Crystal & Symmetry & Theory & Result \\
\hline
YPdGe & Imm2, #44 & DFT-r2SCAN & bulk modulus 108 GPa \\
Pd2Se & C2/c, #15 & DFT-r2SCAN & imaginary part of the interband dielectric function at 0.5 eV 69; imaginary part of the interband dielectric function at 0.75 eV 76; imaginary part of the interband dielectric function at 1 eV 54; imaginary part of the interband dielectric function at 1.25 eV 35; imaginary part of the interband dielectric function at 1.5 eV 26; imaginary part of the interband dielectric function at 2 eV 18 \\
Co5Pt4 & I4/mmm, #139 & DFT-r2SCAN & V/N 13.1 Å³/atom \\
Pr2Zn5Sn & Cmcm & DFT-r2SCAN & unscreened plasma energy of the conduction electrons 2.93 eV; smallest principal value of unscreened ħω_p 1.98 eV; lowest plasmon energy 13.14 eV; −Re(ε)/Im(ε) at a wavelength of 633 nm 0.03; αs (opaque sample) 44 %; visible light transmittance of a 10 nm film 25 % \\